* Si4H8N2S2 (C2/c, no. 15): r2SCAN+rVV10 lattice constant a 14.89 Å, lattice constant b 4.756 Å, lattice constant c 12.74 Å, density 1.601 g/cm³, mean distance to the nearest neighbour 1.563 Å, β of the conventional cell 102.3 °
* CBr3F3Ge (C2/m): HSEsol calculated smallest direct gap 4.843 eV, hole mass (harmonic mean over directions) 2.129 m_e
* PdFe2Ti3 (P4/mmm, no. 123): MACE-MPA-0 (machine-learned potential) formation energy -0.45 eV per atom
* Na2InScSe4 (I-4), on the lattice of Na2InGaSe4: PBEsol elastic constant C11 59.17 GPa, elastic constant C12 36.37 GPa, elastic constant C13 29.74 GPa, elastic constant C33 18.61 GPa, elastic constant C44 6.69 GPa
* W3VN5 (Cm, no. 8), on the lattice of Nb3VN5: r²SCAN mean distance to the nearest neighbour 2.062 Å, mean distance from the W site to its 6 nearest neighbours 2.144 Å
* SnFe7 (I4/mmm, no. 139), -3% uniaxial strain along [001]: PBEsol mean transverse strain 1.260 %
* Co5Mn2Si (Pbam, no. 55): MACE-MPA-0 (machine-learned potential) formation energy -0.18 eV per atom
* Fe2BC3 (Fmm2): r²SCAN (remark: doubtful) formation energy 0.31 eV per atom
* Sr3PbSn2O9 (P-3m1), at 4 GPa: r²SCAN volume 13.7 Å³ per atom
* MnV4 (I4/m, no. 87): HSE06 density of states within about 0.2 eV of the Fermi level 0.764 states/eV per atom
* ZrLiCsF6 (P312, no. 149), -3% biaxial strain in the (0001) plane: HSE06 lattice constant a 5.340 Å, lattice constant c 6.671 Å, density 3.478 g/cm³, mean distance to the nearest neighbour 2.121 Å, shortest distance from Li to its first shell of neighbours 2.025 Å, longest distance from Li to its first shell of neighbours 2.025 Å
* Ag6CaGe2 (P4/mmm, no. 123), +2% biaxial strain in the (001) plane: r²SCAN strain normal to the (001) plane -2.278 %
* Pd5AuCd2 (I4/mmm): SevenNet-l3i5 (machine-learned potential) volume 16.8 Å³ per atom
* GdCuO2 (P63/mmc): r2SCANh largest spin moment on one atom 6.771 μB
* Pd2AuTl (P42/mmc): r²SCAN (remark: doubtful) energy relative to the Fm-3m order 29.76 meV/atom
* scheelite-type WBaO4 (I4_1/a, no. 88), +2% biaxial strain in the (100) plane: PBEsol calculated band gap 4.63 eV
* Ag3Ru4Ir (P3m1, no. 156): PET-OMat-S (machine-learned potential) volume 15.2 Å³ per atom
* YLaSi2O7 (C2/m, no. 12), C2 order with 67% unlike pairs: r²SCAN calculated band gap 5.25 eV
* NbNiO3 (R-3c, no. 167): r²SCAN formation energy -2.02 eV per atom
* TaSe5 (Cmcm, no. 63), at 4.5 GPa: HSE06+D3(BJ) density of states within about 0.4 eV of the Fermi level 0.223 states/eV per atom
* In5Co4Fe (P4/mmm, no. 123), -0.8% uniaxial strain along [110]: SevenNet-l3i5 (machine-learned potential) volume 15.5 Å³ per atom
* Cu3Au-type Pt3Cr, -1.5% biaxial strain in the (110) plane: CHGNet 0.3.0 (machine-learned potential) energy relative to the unstrained cell 3.513 meV/atom, mean in-plane stress, positive in tension -2.419 GPa
* TaMo (Fd-3m): OFR2 (remark: doubtful) mean Fermi velocity 6.736 10⁵ m/s
* MnSm3As2 (Pnma, no. 62): PBE formation energy -0.85 eV per atom